Relaxed structures from a DFT study of one Ar atom in amorphous Zr2Al2O7

They can include metastable forms, forms that only their symmetry keeps from distorting, and reference structures, such as a clean host or a free molecule. Many lattices were held, and may come from another functional. Learned potentials proposed many of the starting structures, and made any amorphous part.

A cell of the film with one added Ar (20 Al, 1 Ar, 70 O and 20 Zr atoms), relaxed in r2SCAN+rVV10:
111
Lattice="10.6867 0.0143 -0.0203 0.0135 10.9245 -0.0034 -0.0197 -0.003 10.4677" pbc="T T T"
O 8.648 0.439 0.131
Al 3.908 2.657 0.083
O 5.675 2.625 0.152
O 5.912 10.414 0.227
O 8.006 3.761 0.296
Zr 2.714 7.827 0.411
O 0.445 0.932 0.661
O 9.459 6.061 0.745
O 1.756 5.772 0.848
Al 9.599 4.226 1.099
O 2.839 2.986 1.47
O 1.972 9.959 1.52
O 5.008 4.58 1.601
O 7.667 9.593 1.716
Zr 5.292 6.565 1.793
O 4.462 8.448 1.822
Zr 6.833 3.033 1.913
Zr 8.818 7.837 1.871
O 10.103 9.5 1.992
Al 6.165 10.484 2.029
Zr 9.151 0.477 2.106
O 7.059 1.076 2.233
Zr 2.019 1.208 2.172
O 9.008 2.745 2.219
O 7.178 6.517 2.382
O 2.118 7.591 2.418
O 10.625 4.543 2.576
Al 1.086 5.97 2.593
Al 0.918 8.904 2.63
O 3.802 0.331 2.89
Zr 3.716 4.064 3.137
O 0.196 1.403 3.213
O 10.526 7.292 3.209
O 5.28 2.602 3.272
O 4.474 6.097 3.54
Zr 3.666 9.277 3.496
Al 10.26 3.102 3.615
O 5.832 9.818 3.63
O 7.165 4.322 3.688
O 2.596 2.388 3.883
O 2.099 5.218 3.883
O 8.091 7.972 3.951
O 1.596 9.539 4.096
O 8.655 10.678 4.093
Al 7.413 6.088 4.157
Zr 4.163 1.423 4.736
Al 7.298 9.542 4.695
O 9.04 2.494 4.911
Al 6.32 3.262 4.866
Al 9.49 0.796 5.244
O 4.605 3.744 5.211
Al 4.483 6.589 5.219
Zr 9.787 7.696 5.225
O 4.044 8.26 5.211
O 0.356 3.839 5.275
O 8.778 5.876 5.417
O 3.415 10.607 5.44
O 6.159 1.548 5.462
O 6.223 6.389 5.505
Al 1.663 5.181 5.649
O 0.564 0.7 5.753
Al 1.576 10.098 5.769
O 0.734 6.643 6.034
O 3.375 5.723 6.239
O 8.247 8.788 6.176
O 0.043 9.23 6.245
O 6.099 9.819 6.151
O 7.117 3.95 6.312
Zr 9.201 3.993 6.354
O 3.218 2.041 6.553
O 8.622 0.361 6.681
Al 4.225 9.48 6.72
Zr 1.252 2.217 6.902
Al 6.906 5.648 7.021
Zr 3.949 3.848 7.23
O 2.386 9.281 7.209
Zr 6.583 0.763 7.31
O 1.844 4.191 7.286
Al 6.774 8.608 7.356
Al 9.283 9.781 7.487
O 10.086 2.799 7.658
O 5.015 8.094 7.694
Zr 1.099 7.756 7.828
O 5.445 2.504 7.922
O 7.393 7.082 7.919
O 5.395 5.269 8.028
O 9.783 8.087 8.036
O 4.829 10.791 8.005
O 8.266 4.852 8.174
O 7.51 9.869 8.459
O 7.854 1.868 8.619
O 0.172 5.889 8.633
Al 4.395 6.717 8.589
O 1.328 1.442 8.709
O 10.339 10.62 8.724
O 2.623 6.635 8.762
Zr 6.819 3.439 9.062
Zr 9.057 6.631 9.181
O 3.343 3.786 9.324
Zr 9.908 1.646 9.421
Zr 1.507 4.738 9.601
Al 4.478 10.675 9.717
O 3.309 9.407 9.762
O 1.002 8.472 9.862
Zr 1.473 10.531 9.876
Ar 6.767 5.968 10.247
O -0.005 3.543 10.311
O 8.37 8.235 10.341
Al 7.635 9.894 10.285
O 3.352 0.956 10.42
O 4.435 6.824 10.363

A cell of the film with one added Ar (20 Al, 1 Ar, 70 O and 20 Zr atoms), relaxed in r2SCAN+rVV10:
111
Lattice="10.6867 0.0143 -0.0203 0.0135 10.9245 -0.0034 -0.0197 -0.003 10.4677" pbc="T T T"
O 8.688 0.335 0.109
O 5.429 2.746 0.129
Zr 2.683 7.643 0.324
O 7.604 4.086 0.478
O 9.436 5.96 0.649
O 1.742 5.732 0.731
O 0.392 0.766 0.915
O 2.413 3.09 1.033
Al 9.337 4.169 1.042
O 1.966 9.38 1.442
O 4.84 4.832 1.719
O 7.626 9.57 1.675
Zr 5.211 6.851 1.782
Zr 8.901 7.643 1.831
Al 6.061 10.443 1.822
Zr 6.565 3.03 1.891
O 4.987 9.008 1.901
O 6.94 1.074 2.004
Zr 9.008 0.458 2.121
O 8.768 2.782 2.207
O 7.153 6.607 2.182
O 3.23 7.346 2.283
Zr 1.617 1.813 2.374
O 10.633 4.294 2.393
Al 1.053 5.659 2.379
O 9.927 9.512 2.406
O 0.249 7.204 2.513
Al 0.801 8.851 2.633
O 2.928 0.486 2.92
O 4.889 2.56 2.963
Zr 3.578 9.415 3.344
O 10.53 1.548 3.502
Zr 3.994 4.404 3.478
O 5.377 10.778 3.592
Al 9.843 3.268 3.678
O 7.095 4.194 3.721
O 2.128 5.334 3.718
O 5.166 6.171 3.812
O 2.544 2.808 3.992
Al 7.084 5.964 3.97
O 8.771 6.681 3.973
Ar 6.89 8.574 4.01
O 8.367 0.103 4.111
O 1.625 9.161 4.091
Zr 4.056 1.493 4.545
Al 6.755 10.829 4.741
O 4.207 8.397 5.009
O 8.782 2.629 5.079
Al 6.793 3.154 5.144
O 10.668 4.262 5.051
Al 9.568 0.888 5.221
O 4.972 3.584 5.218
O 3.297 10.64 5.33
Al 1.621 5.162 5.446
O 6.292 1.464 5.474
Al 4.753 6.813 5.468
Zr 9.714 7.528 5.55
Al 1.495 10.017 5.644
O 6.487 6.391 5.724
O 0.682 0.771 5.809
O 3.525 5.617 5.928
O 10.505 9.452 5.89
O 0.919 6.699 6.008
O 6.104 9.965 6.172
O 8.229 8.634 6.29
O 3.407 1.97 6.506
O 7.294 3.983 6.591
Zr 9.369 4.038 6.639
O 8.932 6.015 6.647
Al 4.174 9.535 6.563
O 8.639 0.407 6.689
O 1.876 4.032 6.867
O 2.338 9.166 7.039
Zr 1.518 2.004 7.133
Zr 4.024 3.866 7.091
Al 7.156 5.712 7.225
O 4.973 7.954 7.347
Al 6.788 8.594 7.307
Al 9.348 9.759 7.37
Zr 6.596 0.76 7.537
O 10.294 2.658 7.676
O 5.489 2.471 7.9
Zr 1.352 7.552 7.858
O 10.025 8.033 7.858
O 4.747 10.707 7.951
O 5.463 5.192 8.123
O 7.186 7.151 8.317
O 7.54 9.854 8.436
O 8.248 4.834 8.606
Al 4.675 6.735 8.628
O 0.29 5.688 8.658
O 10.414 10.536 8.697
O 7.867 1.951 8.77
O 2.88 6.493 8.762
O 1.383 1.361 8.989
O 3.157 3.511 9.047
Zr 9.132 6.655 9.134
Zr 6.717 3.549 9.15
Zr 9.878 1.493 9.41
Zr 1.413 4.421 9.735
O 3.255 9.26 9.653
Al 4.446 10.514 9.65
O 0.981 8.306 9.799
Zr 1.47 10.402 10.042
O 10.405 3.387 10.292
O 4.759 7.095 10.323
O 8.614 8.255 10.34
Al 7.684 9.808 10.257
O 3.376 0.744 10.439
Al 3.68 2.479 10.422
O 5.974 10.456 10.45

A cell of the film with one added Ar (20 Al, 1 Ar, 70 O and 20 Zr atoms), relaxed in r2SCAN+rVV10:
111
Lattice="10.6867 0.0143 -0.0203 0.0135 10.9245 -0.0034 -0.0197 -0.003 10.4677" pbc="T T T"
O 8.66 0.422 0.115
O 3.372 0.958 0.119
Al 3.933 2.668 0.08
O 5.707 2.518 0.151
Zr 2.83 7.497 0.329
O 7.665 4.362 0.406
O 5.893 10.331 0.402
O 0.453 1.009 0.669
O 1.804 5.557 0.784
O 9.572 6.22 0.783
Al 9.406 4.41 1.136
O 2.82 3.049 1.428
O 5.003 4.509 1.474
Zr 5.509 6.426 1.612
O 10.251 9.511 1.695
O 4.396 8.166 1.826
O 7.792 9.692 1.787
O 2.022 10.054 1.791
Zr 6.784 3.077 1.897
Zr 8.811 7.885 1.893
Zr 9.199 0.51 2.071
O 8.941 2.819 2.055
Al 6.275 10.568 2.126
Zr 2.071 1.284 2.166
O 1.979 7.522 2.223
O 7.145 1.13 2.327
O 7.33 6.443 2.341
Al 1.049 5.935 2.471
O 10.495 4.62 2.605
Al 0.891 8.843 2.657
O 3.872 0.368 2.924
Zr 3.715 4.083 3.083
O 0.188 1.469 3.163
O 10.48 7.377 3.234
O 5.279 2.62 3.259
Zr 3.667 9.29 3.346
O 4.625 5.977 3.415
Al 10.19 3.113 3.541
O 5.851 9.791 3.62
O 7.171 4.32 3.674
O 2.088 5.26 3.81
O 2.617 2.417 3.856
O 8.043 7.979 3.963
Al 7.43 6.089 4.141
O 8.762 10.607 4.125
O 1.591 9.321 4.172
Al 7.305 9.533 4.737
Zr 4.168 1.427 4.76
O 9.02 2.482 4.829
Al 6.317 3.259 4.85
O 4.152 8.195 4.979
Al 4.535 6.516 5.07
O 4.621 3.78 5.186
Zr 9.783 7.74 5.222
Al 9.498 0.799 5.292
O 0.373 3.822 5.256
O 8.782 5.915 5.399
O 6.132 1.552 5.487
O 6.247 6.386 5.488
O 3.414 10.58 5.479
Al 1.679 5.24 5.577
O 0.594 0.664 5.761
Al 1.58 9.989 5.784
O 0.665 6.618 6.034
O 3.398 5.776 6.158
O 8.252 8.767 6.235
O 6.092 9.833 6.179
O 7.131 3.971 6.263
Zr 9.162 4.014 6.298
O 0.042 9.205 6.389
O 3.16 2.148 6.475
Al 4.245 9.25 6.476
O 8.623 0.356 6.738
Zr 1.167 2.376 6.796
Al 6.941 5.676 7.003
O 2.475 8.861 6.977
Zr 3.946 3.898 7.2
O 1.842 4.305 7.214
Zr 6.588 0.811 7.41
Al 6.791 8.644 7.419
O 9.9 2.623 7.451
O 5.035 8.089 7.613
Al 9.328 9.792 7.575
O 5.453 2.578 7.885
Zr 1.083 7.611 7.862
O 5.46 5.245 7.999
O 7.331 7.081 8.013
Ar 2.423 0.292 8.086
O 8.264 4.863 8.15
O 9.778 8.11 8.245
O 5.046 10.824 8.282
Al 4.5 6.693 8.506
O 7.581 9.877 8.518
O 0.148 5.824 8.654
O 7.823 2.011 8.759
O 1.189 2.412 8.85
O 2.725 6.587 8.785
O 10.492 10.71 8.766
Zr 6.722 3.574 9.111
O 3.436 3.802 9.291
Zr 8.968 6.59 9.258
Zr 9.892 1.75 9.42
Zr 1.398 4.452 9.496
Al 4.448 10.617 9.912
O 1.011 8.255 9.995
O 3.228 9.352 9.96
O 4.779 6.778 10.224
O 10.296 3.662 10.284
Al 7.59 9.873 10.337
Zr 1.265 10.222 10.273
O 8.045 8.109 10.429

A cell of the film with one added Ar (20 Al, 1 Ar, 70 O and 20 Zr atoms), relaxed in r2SCAN+rVV10:
111
Lattice="10.6867 0.0143 -0.0203 0.0135 10.9245 -0.0034 -0.0197 -0.003 10.4677" pbc="T T T"
O 8.699 0.522 0.148
Al 3.902 2.629 0.082
O 5.673 2.578 0.162
O 5.968 10.568 0.238
O 7.75 4.199 0.387
Zr 2.719 7.715 0.391
O 0.516 0.94 0.624
O 9.468 6.14 0.75
O 1.684 5.698 0.829
Al 9.489 4.318 1.097
O 2.839 2.937 1.486
O 1.99 9.965 1.528
O 4.995 4.463 1.624
Zr 5.325 6.415 1.734
O 7.679 9.611 1.675
O 4.401 8.268 1.81
Zr 6.781 3.074 1.918
Zr 8.856 7.869 1.87
Al 6.216 10.559 2.026
Zr 9.161 0.526 2.132
O 8.954 2.814 2.115
O 10.111 9.57 2.083
Zr 2.012 1.179 2.182
O 7.108 1.114 2.29
O 7.216 6.504 2.308
O 2.037 7.553 2.36
O 10.544 4.595 2.581
Al 1.046 5.965 2.585
Al 0.93 8.918 2.628
O 3.827 0.324 2.882
O 0.16 1.469 3.174
Zr 3.695 4.019 3.173
O 10.498 7.312 3.234
O 5.294 2.572 3.31
Zr 3.703 9.26 3.446
O 4.525 6.025 3.533
Al 10.208 3.146 3.591
O 5.836 9.806 3.583
O 7.137 4.345 3.7
O 2.596 2.352 3.922
O 2.089 5.21 3.867
O 8.054 7.963 3.957
Al 7.402 6.111 4.139
O 1.647 9.537 4.081
O 8.626 10.691 4.121
Al 7.28 9.537 4.692
Zr 4.187 1.395 4.758
O 9.008 2.507 4.884
Al 6.329 3.256 4.883
O 4.601 3.713 5.23
Al 4.499 6.578 5.2
Zr 9.771 7.694 5.242
O 4.045 8.246 5.17
Al 9.459 0.811 5.264
O 0.333 3.852 5.256
O 8.764 5.882 5.434
O 3.425 10.593 5.448
O 6.174 1.543 5.51
O 6.234 6.402 5.527
Al 1.671 5.185 5.643
O 0.553 0.701 5.707
Al 1.585 10.098 5.753
O 0.752 6.65 6.016
O 6.083 9.811 6.146
O 3.409 5.714 6.248
O 8.236 8.805 6.183
O 0.045 9.245 6.217
O 7.118 3.957 6.322
Zr 9.193 4.004 6.363
O 3.238 2.014 6.579
O 8.639 0.393 6.737
Al 4.226 9.458 6.716
Zr 1.262 2.217 6.841
Al 6.924 5.659 7.044
Zr 3.958 3.818 7.245
O 2.385 9.296 7.224
O 1.849 4.183 7.252
Al 6.767 8.608 7.342
Zr 6.595 0.796 7.37
Al 9.3 9.772 7.486
O 10.112 2.804 7.628
O 4.989 8.037 7.676
Zr 1.099 7.755 7.815
O 5.451 2.513 7.962
O 7.378 7.092 7.978
O 9.781 8.04 7.955
O 4.854 10.764 8.021
O 5.444 5.233 8.094
O 8.265 4.87 8.192
O 7.522 9.87 8.473
O 0.139 5.881 8.631
Al 4.361 6.629 8.569
O 1.329 1.437 8.657
O 7.871 1.966 8.684
O 2.588 6.602 8.724
O 10.368 10.579 8.731
Zr 6.792 3.531 9.116
Zr 9.049 6.655 9.214
O 3.299 3.742 9.322
Zr 9.96 1.635 9.378
Zr 1.447 4.694 9.585
Al 4.509 10.668 9.736
O 1.05 8.461 9.841
O 3.406 9.332 9.823
Zr 1.529 10.507 9.865
Ar 6.265 7.927 10.248
O 10.532 3.586 10.273
O 8.769 8.414 10.333
Al 7.764 9.968 10.287
O 3.34 0.929 10.383
O 4.305 6.452 10.369

A cell of the film with one added Ar (20 Al, 1 Ar, 70 O and 20 Zr atoms), relaxed in r2SCAN+rVV10:
111
Lattice="10.6867 0.0143 -0.0203 0.0135 10.9245 -0.0034 -0.0197 -0.003 10.4677" pbc="T T T"
O 7.921 8.066 0.005
O 8.648 0.443 0.136
O 5.801 2.471 0.14
Al 4.026 2.881 0.218
O 3.445 1.141 0.273
Zr 2.912 7.461 0.3
O 7.607 4.442 0.45
O 5.885 10.325 0.489
O 0.455 1.021 0.692
O 1.81 5.652 0.82
O 9.538 6.2 0.756
Al 9.424 4.417 1.151
O 4.893 4.35 1.33
O 2.677 3.181 1.433
Zr 5.613 6.265 1.444
O 10.371 9.485 1.55
O 4.591 8.042 1.664
O 7.851 9.738 1.819
Zr 6.811 3.031 1.909
Zr 8.813 7.878 1.867
O 8.943 2.817 2.032
Zr 9.191 0.535 2.095
Zr 2.091 1.309 2.098
O 2.069 10.133 2.155
Al 6.195 10.596 2.225
O 2.186 7.622 2.331
O 7.154 1.122 2.437
O 7.341 6.495 2.357
Al 1.098 5.952 2.513
O 10.576 4.579 2.584
Al 0.905 8.802 2.697
O 4.34 0.205 2.779
O 10.534 7.257 3.048
O 0.229 1.493 3.146
Zr 3.691 4.064 3.055
O 4.687 5.906 3.246
Zr 3.855 9.084 3.188
O 5.273 2.672 3.322
Al 10.252 3.113 3.56
O 7.175 4.335 3.61
O 5.962 9.531 3.623
O 2.752 2.264 3.8
O 2.157 5.289 3.892
O 8.209 7.989 3.949
Al 7.526 6.101 4.124
O 8.774 10.625 4.165
O 0.869 9.101 4.385
Zr 4.25 1.197 4.663
O 9.067 2.496 4.829
Al 6.275 3.337 4.829
O 4.103 7.961 4.846
Al 7.376 9.467 4.756
Al 4.577 6.221 5.008
O 4.688 4.173 5.171
Zr 9.938 7.845 5.157
O 3.284 10.374 5.214
Al 9.486 0.814 5.348
O 0.454 3.8 5.266
O 8.91 5.9 5.297
O 6.31 6.411 5.431
O 6.059 1.622 5.502
Al 1.72 5.269 5.665
O 0.587 0.637 5.79
Al 1.479 9.928 5.803
O 0.66 6.615 6.083
O 7.192 3.993 6.202
O 6.022 9.844 6.176
O 3.246 2.124 6.343
Zr 9.217 4.051 6.285
O 8.257 8.752 6.251
Al 4.152 9.031 6.298
O 3.434 5.878 6.353
O 0.024 9.188 6.637
O 8.617 0.347 6.793
Zr 1.217 2.339 6.806
O 2.447 8.812 6.929
Al 6.948 5.675 6.966
Zr 3.989 3.838 7.201
O 1.888 4.268 7.233
O 9.948 2.607 7.426
Al 6.738 8.639 7.423
Zr 6.57 0.8 7.457
O 4.983 8.074 7.573
Al 9.273 9.761 7.65
O 5.494 2.594 7.876
O 5.49 5.201 7.944
Zr 1.004 7.613 7.933
O 7.301 7.073 7.991
Ar 2.48 0.256 8.11
O 8.268 4.854 8.132
Al 4.397 6.606 8.334
O 9.714 8.124 8.421
O 5.095 0.016 8.473
O 0.115 5.787 8.644
O 7.548 9.858 8.551
O 7.86 2.033 8.759
O 2.662 6.581 8.808
O 1.22 2.415 8.858
O 10.499 10.681 8.851
Zr 6.749 3.581 9.114
O 3.475 3.848 9.297
Zr 8.895 6.563 9.277
Zr 9.909 1.76 9.413
Zr 1.411 4.461 9.505
O 1.029 8.154 10.035
O 4.768 6.659 10.086
Al 4.42 10.734 10.065
O 3.129 9.486 10.201
O 10.284 3.663 10.276
Al 7.536 9.876 10.393
Zr 1.067 10.108 10.42

A cell of the film with one added Ar (20 Al, 1 Ar, 70 O and 20 Zr atoms), relaxed in r2SCAN+rVV10:
111
Lattice="10.6867 0.0143 -0.0203 0.0135 10.9245 -0.0034 -0.0197 -0.003 10.4677" pbc="T T T"
Al 3.932 2.704 0.047
O 5.697 2.634 0.137
O 8.737 0.551 0.157
O 7.762 4.258 0.323
Zr 2.678 7.642 0.294
O 5.97 10.706 0.267
O 0.712 0.79 0.481
O 1.729 5.602 0.759
O 9.498 6.142 0.761
Al 9.498 4.312 1.049
O 2.889 3.005 1.446
O 5.005 4.505 1.592
Zr 5.317 6.443 1.697
O 7.647 9.731 1.717
O 4.23 8.184 1.809
Zr 6.796 3.138 1.898
Zr 8.833 7.909 1.876
Zr 2.027 1.211 2.07
O 8.927 2.838 2.067
O 1.8 7.564 2.127
O 10.127 9.576 2.083
Al 6.084 10.716 2.108
Zr 9.098 0.513 2.153
O 7.194 6.572 2.29
O 7.105 1.19 2.372
O 2.126 10.13 2.379
O 10.597 4.522 2.49
Al 0.979 5.953 2.488
O 4.291 0.362 2.73
Al 0.88 8.898 2.769
O 0.183 1.502 3.014
Zr 3.678 4.066 3.128
O 10.372 7.157 3.183
O 5.305 2.68 3.301
Zr 3.806 9.322 3.426
Al 10.207 3.126 3.516
O 4.535 6.037 3.52
O 5.878 9.641 3.574
O 7.164 4.402 3.678
O 2.62 2.317 3.843
O 2.068 5.281 3.824
O 8.09 7.99 3.96
Al 7.447 6.175 4.13
O 8.611 10.666 4.151
O 1.131 8.916 4.467
Zr 4.205 1.411 4.699
Al 7.287 9.488 4.717
O 9.014 2.506 4.821
Al 6.305 3.307 4.837
O 4.563 3.725 5.212
O 0.351 3.845 5.181
Al 4.496 6.612 5.182
Zr 9.899 7.801 5.162
O 3.991 8.272 5.184
O 3.237 10.583 5.244
Al 9.37 0.822 5.294
O 8.802 5.939 5.398
O 6.153 1.573 5.481
O 6.239 6.457 5.509
O 0.475 0.663 5.602
Al 1.671 5.242 5.607
Al 1.461 10.043 5.779
O 0.687 6.627 6.087
O 6.034 9.842 6.147
O 3.408 5.745 6.238
O 8.2 8.778 6.213
O 7.107 3.985 6.273
Zr 9.176 4.067 6.275
O 3.209 1.986 6.511
O 10.657 9.279 6.466
Zr 1.218 2.261 6.63
Al 4.152 9.464 6.699
O 8.561 0.396 6.753
Al 6.912 5.689 7.017
Zr 3.935 3.796 7.206
O 1.835 4.19 7.188
O 2.336 9.438 7.306
Zr 6.545 0.801 7.36
Al 6.711 8.611 7.356
O 10.08 2.81 7.518
Al 9.202 9.756 7.539
O 4.92 8.055 7.659
O 5.431 2.506 7.943
Zr 0.963 7.765 7.873
O 5.423 5.207 8.025
O 7.265 7.092 8.048
O 4.784 10.765 8.026
O 8.26 4.888 8.129
O 9.671 8.047 8.115
O 1.31 1.504 8.479
Al 4.333 6.599 8.501
O 7.463 9.896 8.498
O 7.857 1.977 8.673
O 0.097 5.908 8.683
O 2.552 6.633 8.704
O 10.325 10.636 8.683
Zr 6.788 3.557 9.071
Zr 9.933 1.642 9.291
O 3.304 3.774 9.266
Zr 8.953 6.628 9.27
Zr 1.42 4.655 9.514
Zr 1.613 10.607 9.505
O 1.065 8.575 9.814
Al 4.52 10.73 9.769
O 3.367 9.437 9.99
O 10.523 3.526 10.228
O 3.335 1.015 10.317
O 4.335 6.44 10.297
Ar 6.104 8.128 10.27
Al 7.707 10.025 10.338
O 8.633 8.405 10.374

A cell of the film (20 Al, 70 O and 20 Zr atoms), relaxed in r2SCAN+rVV10:
110
Lattice="10.6867 0.0143 -0.0203 0.0135 10.9245 -0.0034 -0.0197 -0.003 10.4677" pbc="T T T"
O 5.999 10.416 0.036
O 8.687 0.319 0.118
O 5.455 2.73 0.126
Zr 2.657 7.658 0.301
O 7.611 4.095 0.463
O 1.71 5.741 0.721
O 9.399 5.995 0.685
O 0.409 0.793 0.893
Al 9.34 4.199 1.045
O 2.448 3.082 1.085
O 1.966 9.394 1.42
O 4.855 4.78 1.736
Zr 5.158 6.822 1.779
O 7.648 9.546 1.78
Zr 6.583 3.023 1.888
Zr 8.867 7.709 1.884
O 5.008 8.947 1.922
Al 6.092 10.387 1.887
O 6.95 1.054 2.03
Zr 9.02 0.458 2.126
O 8.773 2.784 2.194
O 7.079 6.705 2.199
O 3.172 7.347 2.277
O 9.981 9.542 2.345
Zr 1.672 1.762 2.379
O 10.604 4.341 2.406
Al 1.06 5.676 2.39
O 0.231 7.206 2.587
Al 0.827 8.843 2.627
O 3.03 0.461 2.912
O 4.945 2.522 2.997
Zr 3.61 9.381 3.359
O 10.55 1.552 3.483
Zr 3.997 4.357 3.486
O 5.458 10.644 3.631
Al 9.859 3.267 3.661
O 7.114 4.262 3.725
O 2.135 5.297 3.722
O 5.115 6.164 3.815
O 8.63 6.938 3.944
O 2.576 2.755 4.008
Al 7.029 6.061 3.964
O 8.426 0.023 4.116
O 1.632 9.197 4.085
Zr 4.111 1.456 4.573
Al 6.828 10.719 4.762
O 8.779 2.621 5.05
O 4.189 8.382 5.026
Al 6.807 3.146 5.111
O -0.003 4.222 5.072
Al 9.574 0.894 5.211
O 4.984 3.557 5.228
O 3.318 10.633 5.346
O 6.329 1.419 5.442
Al 1.621 5.159 5.457
Al 4.728 6.805 5.468
Zr 9.691 7.569 5.523
O 6.47 6.468 5.713
Al 1.519 10.018 5.653
O 0.677 0.76 5.79
O 3.518 5.594 5.942
O 0.903 6.698 5.992
O 10.556 9.423 5.963
O 6.086 9.904 6.15
O 8.21 8.691 6.215
O 3.397 1.962 6.521
O 8.9 6 6.516
O 7.281 3.977 6.571
Zr 9.357 4.043 6.623
Al 4.186 9.52 6.582
O 8.634 0.405 6.67
O 1.862 4.036 6.903
Zr 1.493 2.007 7.117
Zr 4.025 3.847 7.103
O 2.357 9.175 7.058
Al 7.155 5.719 7.186
Al 6.787 8.571 7.265
O 4.96 7.944 7.368
Al 9.334 9.766 7.382
Zr 6.613 0.758 7.517
O 10.267 2.647 7.669
Zr 1.293 7.582 7.829
O 5.499 2.466 7.892
O 9.95 8.025 7.868
O 4.789 10.702 7.965
O 5.462 5.199 8.106
O 7.22 7.151 8.277
O 7.541 9.85 8.42
O 8.258 4.844 8.565
O 0.254 5.708 8.644
Al 4.617 6.715 8.613
O 2.821 6.503 8.735
O 10.415 10.563 8.687
O 7.868 1.942 8.772
O 1.387 1.394 8.98
O 3.188 3.553 9.079
Zr 6.726 3.552 9.137
Zr 9.1 6.663 9.179
Zr 9.882 1.509 9.428
Zr 1.409 4.455 9.696
O 3.269 9.272 9.66
Al 4.469 10.519 9.667
O 0.965 8.338 9.776
Zr 1.481 10.423 10.026
O 10.412 3.422 10.287
O 4.705 7.049 10.313
Al 7.673 9.809 10.255
O 3.385 0.761 10.423
Al 3.696 2.497 10.438
O 8.56 8.266 10.357

A cell of the film (20 Al, 70 O and 20 Zr atoms), relaxed in r2SCAN+rVV10:
110
Lattice="10.6867 0.0143 -0.0203 0.0135 10.9245 -0.0034 -0.0197 -0.003 10.4677" pbc="T T T"
Al 3.957 2.677 0.037
O 7.958 8.078 0.006
O 8.707 0.397 0.121
O 5.722 2.599 0.144
O 7.802 4.278 0.312
Zr 2.808 7.679 0.332
O 5.919 10.486 0.319
O 0.687 0.8 0.512
O 1.84 5.648 0.798
O 9.565 6.164 0.762
Al 9.543 4.321 1.056
O 2.931 3.009 1.435
O 5.074 4.581 1.542
Zr 5.477 6.522 1.648
O 4.4 8.276 1.77
O 7.692 9.71 1.787
Zr 6.832 3.127 1.895
Zr 8.806 7.88 1.903
O 8.966 2.812 2.034
O 10.159 9.503 1.961
Zr 9.117 0.452 2.109
Zr 2.042 1.216 2.096
O 1.993 7.586 2.243
Al 6.09 10.659 2.15
O 7.113 1.16 2.328
O 7.3 6.461 2.367
O 2.122 10.131 2.392
O 10.639 4.52 2.502
Al 1.059 5.958 2.509
O 4.305 0.337 2.76
Al 0.886 8.855 2.759
O 0.201 1.467 3.043
Zr 3.739 4.108 3.086
O 10.456 7.172 3.156
O 5.316 2.686 3.269
Zr 3.804 9.282 3.418
Al 10.237 3.102 3.515
O 4.567 6.092 3.457
O 5.897 9.611 3.619
O 7.217 4.336 3.699
O 2.643 2.333 3.819
O 2.11 5.268 3.847
O 8.136 7.966 3.977
Al 7.489 6.112 4.165
O 8.661 10.627 4.151
O 1.026 8.974 4.478
Zr 4.197 1.41 4.689
Al 7.323 9.466 4.747
O 9.049 2.479 4.825
Al 6.316 3.281 4.84
Al 4.502 6.596 5.144
O 4.59 3.734 5.195
O 0.379 3.828 5.206
Zr 9.945 7.789 5.166
O 3.98 8.256 5.184
Al 9.397 0.794 5.299
O 3.243 10.572 5.268
O 8.844 5.908 5.401
O 6.155 1.556 5.466
O 6.246 6.413 5.491
Al 1.682 5.233 5.627
O 0.483 0.626 5.681
Al 1.457 10.009 5.838
O 0.7 6.622 6.137
O 3.415 5.731 6.213
O 6.082 9.842 6.161
O 7.126 3.956 6.279
Zr 9.197 4.032 6.279
O 8.243 8.73 6.256
O 3.214 2.011 6.502
O 10.675 9.179 6.576
Zr 1.228 2.248 6.686
Al 4.158 9.476 6.691
O 8.568 0.36 6.756
Al 6.913 5.66 7.004
Zr 3.94 3.825 7.199
O 1.839 4.198 7.236
Zr 6.562 0.793 7.348
O 2.35 9.421 7.343
Al 6.72 8.607 7.399
O 10.071 2.776 7.545
O 4.947 8.107 7.642
Al 9.204 9.736 7.594
O 5.445 2.511 7.93
O 5.427 5.201 8.015
O 7.228 7.058 8.042
Zr 0.94 7.733 7.991
O 4.804 10.785 8.022
O 8.27 4.87 8.123
O 9.647 8.119 8.404
O 1.339 1.53 8.539
Al 4.455 6.672 8.518
O 7.459 9.871 8.526
O 7.863 1.963 8.698
O 0.118 5.918 8.731
O 10.37 10.658 8.675
O 2.658 6.636 8.795
Zr 6.789 3.542 9.071
Zr 9.926 1.624 9.339
O 3.351 3.787 9.283
Zr 8.857 6.565 9.308
Zr 1.471 4.675 9.545
Zr 1.625 10.612 9.538
Al 4.537 10.688 9.758
O 1.115 8.561 9.915
O 3.363 9.441 9.956
O 10.569 3.542 10.236
O 4.698 6.767 10.247
O 3.365 0.988 10.33
Al 7.563 9.874 10.371
